PBEsol predicts that the (001) surface of BaPd8P2 (C2/m) (22.5 Å film) has an electronic density of states near the Fermi level (within about 0.2 eV) of 0.370 states/eV per atom.
SOGGA predicts that a (001) film of Ni₃Nb (thickness: approx. 14 Å) has an electronic density of states near the Fermi level (within about 0.2 eV) of 0.663 states/eV per atom.
HSE06 gives a (001) film of Sc3GeS2 (about 11 Å thick ({110} on the underlying cubic axes)) an electronic density of states near the Fermi level (within about 0.2 eV) of 0.323 states/eV per atom.
HSE06 predicts that rhombohedral Y₃Se₂ (10-10) (R-3c, #167) (7.9-Å-thick slab) has an electronic density of states near the Fermi level (within about 0.2 eV) of 0.533 states/eV per atom.
r2SCAN predicts that monoclinic Sn₂Pd₂La (100) (C2/m, #12) (8.4-Å-thick slab) has an electronic density of states near the Fermi level (within about 0.2 eV) of 0.747 states/eV per atom.
HSE06+D3(BJ) predicts that NiV2Se6 (C2/m) has an electronic density of states near the Fermi level (within about 0.2 eV) of 0.173 states/eV per atom.
r²SCAN+SOC gives the (001) surface of IrPt (I41/amd) (7.8 Å film) (remark: doubtful) an electronic density of states near the Fermi level (within about 0.2 eV) of 1.184 states/eV per atom.
MGGAC gives a (110) film of PdFe₂Ti₃ (around 8 Å in thickness, indices relative to the ordered structure's axes, outermost Fe exchanged for Ru) an electronic density of states near the Fermi level (within about 0.2 eV) of 0.763 states/eV per atom.
HSEsol gives a (110) film of Au₅Y₄La (thickness of about 10 Å, with substitution of the outermost Au by Ni) (remark: doubtful) an electronic density of states near the Fermi level (within about 0.2 eV) of 0.518 states/eV per atom.
PBEsol predicts that a (001) film of AgMg₂Sr (thickness of about 13 Å, with substitution of the outermost Mg by Zn) (remark: doubtful) has an electronic density of states near the Fermi level (within about 0.2 eV) of 0.547 states/eV per atom.
HSE06 gives monoclinic Ga₂Au₄Y₃ (001) (C2/m, #12) (7.7-Å-thick slab) an electronic density of states near the Fermi level (within about 0.2 eV) of 0.560 states/eV per atom.
r2SCAN gives rhombohedral Sc₅C (11-20) (R-3m, #166) (4.9-Å-thick slab) an electronic density of states near the Fermi level (within about 0.2 eV) of 1.544 states/eV per atom.
OFR2 gives the (111) surface of PdZn3 (Pm-3m) (4.4 Å film) (remark: doubtful) an electronic density of states near the Fermi level (within about 0.2 eV) of 0.449 states/eV per atom.
LDA gives the (111) surface of Ti3Te (Pm-3m) (14.1 Å film) an electronic density of states near the Fermi level (within about 0.2 eV) of 1.276 states/eV per atom.
PBEsol gives the (110) surface of La4SbSe2S (Imma) (6.1 Å film) an electronic density of states near the Fermi level (within about 0.2 eV) of 0.516 states/eV per atom.
HISS+SOC gives the (100) surface of BaMgAgGe2 (I-4m2) (9.0 Å film) an electronic density of states near the Fermi level (within about 0.2 eV) of 0.342 states/eV per atom.